## reaction Ti(cyclo[CCHCHCHCHCH])(C6H6)* → Ti(C6H6)* + cyclo[CCHCHCHCHCH]* on Si-terminated C54-TiSi2(111)
RPBE//rev-vdW-DF2 results
remark: this method puts whole depositions too far uphill
reaction energy for separately adsorbed reactants and products: -1.14 eV